First-principles data

Ta (P42/mnm), dissolved Li; RPBE on r2SCAN geometries (remark: the same calculation in r2SCAN missed its lab check); equilibrium interstitial diffusion activation energy Q, measured from its lowest-energy site 2.21 eV
interstitial O near the interface of SiO2 on Si0.5Ge0.5(001) strained to Si, 1.9 Å into the amorphous SiO2 from interface 1, bonded to 2 Si at charge 0; r2SCAN meta-GGA (remark: one site in one model; shallow levels aren't counted); charge state stable throughout the band gap of Si$_{0.5}$Ge$_{0.5}$ 0.00 e
HfO$_2$ (Pca2₁) doped with Ti at 6.25% of the cation sublattice, (001) film at +1% biaxial strain, one quasi-random Hf30Ti2O64 cell, lowest unconstrained path found for polarization reversal in 32 formula units; DFT (PBEsol) (remark: not checked against measurements; the path passes a structure below both polar states; the saddle is unconfirmed); barrier height for polarization switching 12.7 meV per formula unit
monoclinic HfO2 (P21/c), Al on Hf's site next to S on O's site, charge +3, on the O site with 3 Hf at 2.04 to 2.14 Å, atom: Al with 5 O at 1.83 to 2.00 Å, 1 S at 2.30 Å and 2 Hf at 2.76 to 2.83 Å, part of the defect; r2SCAN ΔSCF (remark: such values missed their lab check, which had only other elements); Al 2p XPS chemical shift vs. Al on the Hf site (q = -1) 0.18 eV; Al 2p BE shift due to initial-state effects, relative to the Al-on-Hf defect at q = -1 0.33 eV; Al 2p XPS shift due to final-state effects (referenced to aluminum substituting for hafnium in the -1 charge state) -0.15 eV
diffusion of the pair of substitutional S and a vacancy on Ru sites in bulk CsCl-type RuAl; DFT (PBEsol) (remark: not checked against measurements; the defect's lowest form includes an antisite, and might come apart; a path might leave an antisite behind); activation energy for migration 2.06 eV
P replacing Al at the θ-CuAl$_2$(001)/WC-type TaN(0001) coincidence interface (Al-terminated CuAl$_2$, N-terminated TaN), one solute atom per 1.08 nm², matched at 3:15 surface cells, rotated by 15°, TaN strained by 0.1% and -3.7%; r2SCAN meta-GGA (remark: not checked against measurements; an idealized interface, with no sites tried inside the TaN); min E$_{seg}$ vs. substitutional solute in bulk CuAl$_2$ (E$_{seg}$ < 0: segregation favored) -0.66 eV
an O vacancy near the interface of ZrO2/SiO2 on Si(001), 3.7 Å into the amorphous ZrO2 from interface 3, the second interface of SiO2 with ZrO2, at a site bonded to 3 Zr; TASK (remark: one site in one model; a metastable level in HSE06; the same calculation in HSE06 missed its lab check); ε(+1/0) − E$_{VBM}$, Si 0.43 eV
(111) BaF$_2$, reaction Ba(Me2amd)* + F* + H(Me2amd)(g) → Ba(Me2amd)2* + HF(g) (Me2amd = N,N'-dimethylacetamidinate) at a top Ba atom (originally bonded to 7 F), 1.48 nm² cell; r2SCAN+rVV10 (remark: not checked against measurements); reaction energy of the ligand's uptake 1.17 eV
F-terminated α-Al$_2$O$_3$(0001) (10.2 F/nm²), reaction Al* + F* + Hacnac(g) → Al(acnac)* + HF(g) (acnac = 4-iminopent-2-en-2-olate) at a top Al atom (originally bonded to 3 F and 3 O), in a rebuilt form of the surface, 1.37 nm² cell; ωB97M-V//r2SCAN+rVV10 (remark: not checked against measurements; the surface has many rebuilt forms, and lower ones may exist); reaction energy of the ligand's uptake -1.98 eV
A-type La$_2$O$_3$, N$_{O}$–Si$_{La}$ center, charge -2, at a 6-fold site of O, C1 but nearly Cs symmetry, local vibrational mode: the 3rd highest of 3, mainly a stretch of O-Si; r2SCAN meta-GGA (remark: its lab check passed, but had no case like this); harmonic vibrational frequency 604 1/cm; harmonic wavenumber for ²⁸Si → ³⁰Si isotopic substitution at the Si atom of the defect 598 1/cm; ¹⁸O-labelled mode wavenumber in the harmonic approximation (label replacing one ¹⁶O at 1.76 Å from the Si of the defect) 589 1/cm
amorphous In-Zn-O with In:Zn = 2:1, In atom (bonded to 4 O; to 5 O without the defect; 2.06 Å from the defect) at an O vacancy (charge +2; the missing O was bonded to 2 In and 1 Zn; nearest metals In at 2.1 Å, Zn at 2.4 Å, In at 3.0 Å, Zn at 3.0 Å and In at 3.2 Å); HSE06 on r2SCAN geometries (remark: such values missed their lab check, which had only other elements; a learned potential made the glass; includes a lasting rearrangement of the glass); indium-115 quadrupolar coupling C_Q -325 MHz
the reaction MoF5* + H* → MoF4* + HF* on Mo/Si-terminated tetragonal MoSi2(110); rev-vdW-DF2 (remark: this method missed its lab check); activation energy relative to the separately adsorbed reactants 1.49 eV
amorphous In-Zn oxide (In:Zn = 1:1), Zn atom (bonded to 4 O; 2.95 Å from the defect) at an O vacancy with one H 3.6 Å away (charge -1; as H on metal; the missing O was bonded to 1 In and 3 Zn; the metals nearest to the vacant site are In at 2.0 Å, Zn at 2.1 Å, In at 2.4 Å, In at 2.6 Å and Zn at 3.1 Å); LAK on r2SCAN geometries (remark: such values missed their lab check; a learned potential made the glass; it may ionize in a larger cell; metals trap two of the electrons, and in HSE06 such forms are almost never as stable as charge +1); C_Q(⁶⁷Zn) -26.1 MHz
manganese-doped R3m InGaZnO$_4$ with a dopant concentration of 1.4×10²¹ cm⁻³ (11.1% of the indium sites), crystal with Ga and Zn in separate layers, periodic array of neutral dopants, at the undoped r2SCAN lattice, no spin-orbit coupling; HSE06 on r2SCAN geometries (remark: not checked against measurements); cell volume times rms matrix element of the dopant potential between conduction states separated by 0.73 Å⁻¹ and lying 1.51 eV from the band edge 34 eV Å³
elementary step CH$_3$OH* → CH$_2$OH* + H* on the Ru(0001) surface precovered by 3.1 Me-amd nm⁻², 1.59 nm² cell, Me-amd: N,N'-dimethylacetamidinate; optB88-vdW//rev-vdW-DF2 (remark: the same calculation in rev-vdW-DF2 missed its lab check on clean surfaces' barriers); forward barrier E$_a$,fwd, referenced to the adsorbed reactant 0.92 eV; activation energy of the reverse reaction from the separately adsorbed products 0.92 eV; E$_a$,app (from the gas-phase reactant) 0.54 eV
(110) surface of ZnF$_2$ with one extra ZnF$_2$ unit, reaction Zn* + 2 F* + SiBr4(g) → ZnFBr(g) + SiFBr3(g) at the added Zn atom (originally bonded to 5 F), 1.65 nm² cell; HSE06-D3(BJ)//r2SCAN+rVV10 (remark: r2SCAN+rVV10 missed its lab check on which materials etch); net reaction energy per atom removed 0.83 eV
amorphous Ga-Zn-O with Ga:Zn = 1:5, Zn atom (bonded to 4 O; 3.52 Å from the defect) at an O vacancy (charge +2; the missing O was bonded to 2 Ga and 1 Zn; nearest metals Ga at 1.9 Å, Zn at 2.2 Å, Zn at 3.3 Å, Zn at 3.5 Å and Zn at 3.5 Å); HSE06 on r2SCAN geometries (remark: such values missed their lab check; a learned potential made the glass; includes a lasting rearrangement of the glass); C_Q(⁶⁷Zn) -6.5 MHz
tetragonal (P42/nmc) HfO2 with Sr on 3.12% of the cation sites and Nb on 6.25% of the cation sites, stress-free, one quasi-random Hf29Nb2SrO64 cell; r2SCAN meta-GGA (remark: not checked against measurements; the tetragonal cell is distorted, and is tetragonal only on average); average high-frequency dielectric constant ε$_∞$ 4.81
Rh(acac)(CO)$_2$* = Rh(CO)$_2$* + acac* on Rh(211) (O precoverage 7.9 nm⁻²), 1.78 nm² cell, acac: acetylacetonate; optB88-vdW//rev-vdW-DF2 (remark: the same calculation in rev-vdW-DF2 missed its lab check on clean surfaces' barriers; the surface itself rearranges; DFT didn't follow the whole path; it binds differently on the clean surface); TS energy shift, covered minus clean surface, gas-referenced 2.59 eV
near-interfacial O_i defect in an a-HfO$_2$/a-InGaZnO$_4$ stack, 3.8 Å into the amorphous HfO2 from interface 1, bonded to 3 Hf at charge +2, bonded to 1 Ga + 2 Hf + 1 In at charge -2; HSE06 hybrid DFT (remark: one site in one model; a metastable level; the defect moves or rebonds away from this site; not converged with the cell's size; this method missed its lab check; includes rebonding); ΔQ (+2/+1) 16.4 amu^½ Å
gas-phase dissociative ionization e⁻ + Zr(NMe2)2 → Zr(NMe2) + NMe2⁺ (rearranged) + 2 e⁻; CCSD(T)//ωB97X-D3(BJ) (remark: not checked against measurements; a ground state's spin is unsure); thermodynamic threshold energy at 0 K 9.57 eV
MoOCl$_4$* dissociation to MoCl$_4$* + O* on Si/Mo(321) with 5.4 Si atoms/nm², 1.11 nm² cell; rev-vdW-DF2 (remark: this method missed its lab check on clean surfaces' barriers; it may split as it lands; the barrier may be too high, as the path starts above the reactants' lowest state; further bonds break past the saddle); forward barrier E$_a$,fwd, referenced to the adsorbed reactant 0.54 eV
halite-structured Al$_{0.67}$Sc$_{0.33}$N with a cation-site Zn occupancy of 2.08% and an anion-site O occupancy of 2.08%, stress-free, one quasi-random Al31Sc16ZnN47O cell; r2SCAN meta-GGA (remark: the same calculation in r2SCAN+rVV10 missed its lab check); energy above the wurtzite phase 152.2 meV per formula unit
Ta solute at the CSL-matched Mo(110)‖Ti(0001) interface, one solute atom per 1.05 nm², matched at 15:14 surface cells, rotated by 0.4°, Ti strained by 1.4% and -0.6%; r2SCAN meta-GGA (remark: not checked against measurements; an idealized interface, with no sites tried inside the Ti; the partner has distorted; the host has moments that may be an artifact); ΔE$_{seg}$ at the Ti fracture surface, referenced to the substitutional solute in bulk Mo (< 0 favors segregation) 2.61 eV